First-principles data

Q: What does DD-PBE0 on HSE06 geometries give for the complex formed by interstitial H and a missing C atom in 4H-SiC (4H polytype, charge 0, spin 1/2, on the quasi-cubic site of C, about Cs symmetry, nucleus: Si with 4 C at 1.88 to 1.91 Å, 6.25 Å from the atom with the most spin) (remark: the isotropic part lacks core polarization)?
A: The isotropic ²⁹Si hyperfine coupling a is -16.8 MHz and the axial ²⁹Si hyperfine coupling b (A∥ = a + 2b) is -1.95 MHz.

Task: estimate the PBEsol on HSE06 geometries result for the complex formed by Zn on a lattice site and Al on a lattice site in Si (charge 0, spin 1/2, about Cs symmetry, nucleus: Si with 3 Si at 2.34 to 2.37 Å and 1 Al at 2.41 Å, 4.52 Å from the atom with the most spin, mean of 2 alike) (remark: the cell is far too small for this state; the isotropic part lacks core polarization).
Answer: isotropic ²⁹Si hyperfine coupling a -3.50 MHz and axial ²⁹Si hyperfine coupling b (A∥ = a + 2b) -3.13 MHz

Q: What does r2SCAN on HSE06 geometries give for Ti on Si's site next to interstitial H in beta-Si3N4 in P63/m (charge -2, spin 1/2, about Cs symmetry, nucleus: Si with 4 N at 1.67 to 1.82 Å and 1 H at 1.75 Å, 2.84 Å from the atom with the most spin, mean of 2 alike) (remark: the isotropic part lacks core polarization)?
A: The isotropic ²⁹Si hyperfine coupling a is -13.3 MHz and the axial ²⁹Si hyperfine coupling b (A∥ = a + 2b) is -0.99 MHz.